MS-B86bl gives a neutral Ir vacancy (site 1 of 2) in Ti6Ir7Al16 (Fm-3m) (29-atom cell) a density of electronic states g(E) within roughly 0.4 eV on either side of the Fermi level of 0.458 states/eV per atom. DFT (LDA) predicts that the P_S defect in orthorhombic ordered Mg0.25Zn0.75S0.25Te0.75 (Amm2) (1 out of 4) (remark: doubtful: it includes the strain energy of another functional's geometry) has an energy of substitution of 1.70 eV.